Simulation summary

a single Co adatom on Si(100)-(2×1), with one Cl on each dimer atom | rev-vdW-DF2 (remark: the same calculation in r2SCAN+rVV10 missed its lab check on barriers; it lies within the top layers, so is no ordinary adatom; the saddle lies beneath the surface; functionals disagree on its spin) | adatom migration barrier for hopping in the most favourable direction: 1.110 eV
a single Mn adatom on Cu(111) under 1.5% of biaxial compression | r2SCAN+rVV10 (remark: not checked against measurements) | adatom migration barrier for hopping in the most favourable direction: 0.026 eV
isolated Ag adatom on Ni(111) under 1.5% biaxial compressive strain | r2SCAN+rVV10 (remark: not checked against measurements) | adatom migration barrier for hopping in the most favourable direction: 0.049 eV
a single Mo adatom on Al(111) with Zn in a quarter of its top layer | RPBE (remark: not checked against measurements; the adatom is metastable, as it's lower once it enters or rearranges the surface; it may sink or react before it hops; the adatom is partly embedded, or the surface buckles under it; functionals disagree on its spin; the added element's arrangement is assumed) | adatom migration barrier for hopping in the most favourable direction: 0.432 eV | E_a (exchange mechanism, adatom with surface atom): 0.009 eV
Y adatom on bare AlN(10-10) | r2SCAN+rVV10 (remark: this method missed its lab check on barriers) | adatom migration barrier for hopping in the most favourable direction: 0.820 eV | hopping diffusion barrier along the second easiest direction: 2.689 eV
one gallium atom adsorbed on a 1T-phase SnS2 monolayer | PBEsol (remark: the same calculation in r2SCAN+rVV10 missed its lab check on barriers) | adatom migration barrier for hopping in the most favourable direction: 0.179 eV
one Pt atom on an otherwise adsorbate-free monoclinic ZrO2(-111) slab | HSE06//r2SCAN+rVV10 (remark: the same calculation in r2SCAN+rVV10 missed its lab check on barriers; the adatom is metastable, as it's lower once it enters or rearranges the surface; it may sink or react before it hops) | adatom migration barrier for hopping in the most favourable direction: 0.915 eV
isolated Mg atom adsorbed on the bare (10-10) facet of wurtzite ZnO | PBEsol (remark: the same calculation in r2SCAN+rVV10 missed its lab check on barriers; the adatom is metastable, as it's lower once it enters or rearranges the surface) | adatom migration barrier for hopping in the most favourable direction: 0.294 eV | hopping diffusion barrier along the second easiest direction: 1.350 eV
Os adatom on bare MgO(100) | PBEsol (remark: the same calculation in r2SCAN+rVV10 missed its lab check on barriers; assumes that the spin changes freely along the path; functionals disagree on its spin) | adatom migration barrier for hopping in the most favourable direction: 0.645 eV
adsorbed Co monomer on a pseudomorphic Ir double layer on Ru(0001) | RPBE (remark: not checked against measurements; the added element's arrangement is assumed) | adatom migration barrier for hopping in the most favourable direction: 0.241 eV
one adsorbed Nb atom on an Au(111) substrate | RPBE (remark: the same calculation in r2SCAN+rVV10 missed its lab check on barriers; the adatom is metastable, as it's lower once it enters or rearranges the surface) | adatom migration barrier for hopping in the most favourable direction: 0.024 eV | E_a (exchange mechanism, adatom with surface atom): 0.090 eV
Ru₁ on 1.5% biaxially strained (tensile) monolayer WSe2 | r2SCAN+rVV10 (remark: this method missed its lab check on barriers) | adatom migration barrier for hopping in the most favourable direction: 1.019 eV